ordered Sr0.5Ca2.5Cd2 (P4/mmm) by DFT (r2SCAN) -> interband contribution to ε2 at 0.5 eV 52, interband contribution to ε2 at 0.75 eV 17, interband contribution to ε2 at 1 eV 8.9, interband contribution to ε2 at 1.25 eV 7.5, interband contribution to ε2 at 1.5 eV 8.6, interband contribution to ε2 at 2 eV 6.2
CaGeIrSi2 (I4mm) by DFT (r2SCAN) -> interband contribution to ε2 at 0.5 eV 63, interband contribution to ε2 at 0.75 eV 56, interband contribution to ε2 at 1 eV 37, interband contribution to ε2 at 1.25 eV 28, interband contribution to ε2 at 1.5 eV 32, interband contribution to ε2 at 2 eV 16
Ag2In3La3Pd (P-62m) by DFT (r2SCAN) -> interband contribution to ε2 at 3 eV 9.4, interband contribution to ε2 at 5 eV 5.4
BiInZn (F-43m) by r²SCAN+rVV10 -> interband contribution to ε2 at 0.5 eV 448, interband contribution to ε2 at 0.75 eV 169, interband contribution to ε2 at 1 eV 77, interband contribution to ε2 at 1.25 eV 34, interband contribution to ε2 at 1.5 eV 18, interband contribution to ε2 at 2 eV 24
AuGe2Pd7 (I4/mmm) by DFT (r2SCAN) -> interband contribution to ε2 at 0.5 eV 50, interband contribution to ε2 at 0.75 eV 47, interband contribution to ε2 at 1 eV 36, interband contribution to ε2 at 1.25 eV 31, interband contribution to ε2 at 1.5 eV 22, interband contribution to ε2 at 2 eV 14
HfRhZr2 (Cmcm) by DFT (r2SCAN) -> interband contribution to ε2 at 0.5 eV 87, interband contribution to ε2 at 0.75 eV 60, interband contribution to ε2 at 1 eV 45, interband contribution to ε2 at 1.25 eV 40, interband contribution to ε2 at 1.5 eV 34, interband contribution to ε2 at 2 eV 25
La6RuIrPt2 (R3) by DFT (r2SCAN) -> interband contribution to ε2 at 0.5 eV 51, interband contribution to ε2 at 0.75 eV 38, interband contribution to ε2 at 1 eV 32, interband contribution to ε2 at 1.25 eV 28, interband contribution to ε2 at 1.5 eV 22, interband contribution to ε2 at 2 eV 16
BiGa2In4 (Cmmm) by DFT (r2SCAN) -> interband contribution to ε2 at 0.5 eV 138, interband contribution to ε2 at 0.75 eV 88, interband contribution to ε2 at 1 eV 56, interband contribution to ε2 at 1.25 eV 52, interband contribution to ε2 at 1.5 eV 46, interband contribution to ε2 at 2 eV 30
As5HfSc4 (Immm) by DFT (r2SCAN) -> interband contribution to ε2 at 3 eV 13, interband contribution to ε2 at 5 eV 10
TiPdPtCu (F-43m) by DFT (r2SCAN) -> interband contribution to ε2 at 0.5 eV 78, interband contribution to ε2 at 0.75 eV 61, interband contribution to ε2 at 1 eV 16, interband contribution to ε2 at 1.25 eV 14, interband contribution to ε2 at 1.5 eV 20, interband contribution to ε2 at 2 eV 21
S4Sc8Se3 (C2/m) by DFT (r2SCAN) -> interband contribution to ε2 at 0.5 eV 63, interband contribution to ε2 at 0.75 eV 38, interband contribution to ε2 at 1 eV 34, interband contribution to ε2 at 1.25 eV 24, interband contribution to ε2 at 1.5 eV 15, interband contribution to ε2 at 2 eV 8.2
In5PtRh4 (P4/mmm) by DFT (r2SCAN) -> interband contribution to ε2 at 0.5 eV 70, interband contribution to ε2 at 0.75 eV 31, interband contribution to ε2 at 1 eV 18, interband contribution to ε2 at 1.25 eV 15, interband contribution to ε2 at 1.5 eV 13, interband contribution to ε2 at 2 eV 12